fluorine-passivated wurtzite ZnO(101̄0) with 11.9 fluorine atoms per nm², ligand transfer F* + Sn(CH3)4 → CH3* + SnF(CH3)3, which hands CH3 to a top Zn atom (originally bonded to 4 F and 1 O), lateral cell area of 1.34 nm²; r2SCAN+rVV10 (remark: this method missed its lab check on barriers; a more strongly bound state lies off this path; the surface is metastable, as it has a lower form); overall activation barrier including product desorption (maximum energy increase from any state to a subsequent one) 1.01 eV
the gas-phase dissociative ionization e⁻ + LaCl3(py) → LaCl2(py)⁺ (rearranged) + Cl + 2 e⁻, py: pyridine; PBE0-D3(BJ)//ωB97X-D3(BJ) (remark: not checked against measurements); thermochemical threshold at 0 K 10.35 eV
attack of aqueous HF₂⁻, accompanied by NH₄⁺, that breaks the Ge–Ge bond of the Ge cluster model GeH₂(OH)-GeH₃, 3 extra explicit H2O, [preassociated etchant] = 1 M, associative alternative to the lowest-energy path found; ωB97M-V/C-PCM//B3LYP-D4 (remark: this method missed its lab check; rough, as a constrained structure stands in for a saddle; ωB97M-V's barriers for Ge and SiGe are far above those from measured etch rates); ΔG‡(25 °C, largest rise from reactants or any earlier minimum) 135.1 kJ mol⁻¹
F adsorbed on clean HfN(100), coverage 29.4 nm⁻², lateral cell area of 0.81 nm²; r2SCAN+rVV10 (remark: a rebuilt layer, which a real surface needn't reach; from a provisional projection; the slab may be too thin); average F–Hf ICOHP of added F bonded to 2 Hf -4.08 eV; average F–Hf ICOBI of added F atoms coordinated to 2 Hf 0.41